Simulation summary

3C-SiC, vacancy–B defect pair (VC–BC), 3C polytype, charge +1, Cs symmetry, atom: the defect's B, with 4 Si as neighbours by PBEsol at r2SCAN's lattice -> single-atom (Einstein) wavenumber (stiffest axis, with all other atoms held) 826 cm-1
beta-Ga2O3 (space group C2/m), O–Si defect pair (O_i–Si_Ga), charge -1, at a 4-fold site of Ga, C1 symmetry, atom: the defect's O, with 1 Si, 2 Ga and 3 O as neighbours by r2SCAN meta-GGA (remark: the structure may be metastable in r2SCAN) -> single-atom (Einstein) wavenumber (stiffest axis, with all other atoms held) 730 cm-1, single-atom (Einstein) wavenumber (middle axis, with all other atoms held) 583 cm-1, single-atom (Einstein) wavenumber (softest axis, with all other atoms held) 511 cm-1